Formula & System & Method & Remark & Energy of the reaction-path end point relative to the neutral site and H₂ at infinite separation [eV] \\
\hline
a regular Hf-O bond near the interface of HfO2 on GaAs(110) & 1.8 Å into the amorphous HfO2 from interface 1, the upper (110) face of GaAs against HfO2, total charge 0, reaction: Hf-O + H2 → Hf-H + H-O & r2SCAN & one path at one site in one model; the products have a lower arrangement; not checked against measurements & 1.26 \\
missing O atom near the interface of amorphous HfO₂ with amorphous SiO₂, atomistic model 2 & 1.2 Å into the amorphous SiO2 from interface 1, total charge 0, reaction: Si-Si + H2 → Si-H + H-Si & HISS & one path at one site in one model; an end point may not be fully relaxed; may include a change elsewhere in the stack; the path dips below its end; the products have a lower arrangement; not checked against measurements & 0.40 \\